Simulation summary

With DFT-PBE, we obtain for Sn₂YCsS₆ in Cmcm a density of 3.28 g/cm³ and a cohesive energy of 3.97 eV/atom.

Calculations on AlPt₂Sc in Fm3̄m with DFT-PBE yield a volume of 16.3 Å³ per atom.

With DFT-r2SCAN, we obtain for TaRhO₄ in I4₁md a formation energy of -2.19 eV per atom.

With DFT-r2SCAN, we obtain for Li₄N₃Cl₃ in C2/m a net magnetic moment of 0.00 μB per atom.

With DFT-r2SCAN, we obtain for CoAsS in Pmn2₁ a shear modulus of 110 GPa and a Young's modulus of 263 GPa.

Calculations on FeTl₂Cl₅ in P4/mmm with r²SCAN+U+rVV10 yield a formation energy of -1.11 eV per atom.

With DFT-HSE06, we obtain for SnBa₂As₂Se₆ in P3̄ a calculated least direct gap of 1.71 eV.

With DFT-PBE, we obtain for Ru₃Sc₃P₂N in P6̄2m a net magnetic moment of 0.00 μB per atom.

Calculations on CuYNa₂Se₃ in P6₃/mmc with DFT-HSE06 yield a calculated band gap of 1.49 eV.

Calculations on SnMgN₂ in P4₁2₁2 with DFT-r2SCAN yield a density of 4.89 g/cm³, an energy above competing phases of 38 meV/atom and a cohesive energy of 4.10 eV/atom.

Calculations on CsYHgTe3 in Cmcm with HSEsol yield a volume of 36.4 Å³ per atom.

With r²SCAN+rVV10, we obtain for YRb₃Cl₆ in P2₁/c a formation energy of -2.50 eV per atom.